DFT results

At the ωB97M-V without VV10//ωB97X-D3(BJ) level, gaseous MoCl4(PMe3) (name: tetrachloro(trimethylphosphine)molybdenum) (remark: not checked against measurements) shows a mean static electronic polarisability of 24.6 Å³.
According to PBEsol ΔSCF on r²SCAN+rVV10 geometries, a C atom (bonded to 3 H and Al) of intact adsorbed AlMe3 on β-Si₃N₄ (0001) surface without adsorbates (0.67 nm⁻² coverage) (remark: not checked against measurements; the surface is metastable, as it has a lower form; at best metastable, as a reacted form is lower) has a chemical shift of the carbon 1s binding energy relative to carbon bound to 3 H and Al in vapour-phase trimethylaluminium of 0.84 eV.
At the RPBE//rev-vdW-DF2 level, the reaction Mo(cyclo[CCHCHCHCH])(Cp)* → Mo(Cp)* + cyclo[CCHCHCHCH]* on Mo(321) (remark: this method puts whole depositions too far uphill) shows a reaction energy at infinite separation of the adsorbed species of 0.07 eV.
According to r²SCAN, tetragonal (P42/nmc) ZrO2 with Sr on 3.12% of the cation sites and Ta on 6.25% of the cation sites (stress-free, one quasi-random Zr29Ta2SrO64 cell) (remark: the same calculation in r2SCAN+rVV10 missed its lab check; the tetragonal cell is distorted, and is tetragonal only on average) has a tr(ε^S)/3 (static, relative) of 48.1, a lowest principal low-frequency permittivity at constant strain, electronic plus ionic of 20.3, a middle principal static relative permittivity at fixed strain of 60.1 and a highest principal static k value at fixed strain of 64.0.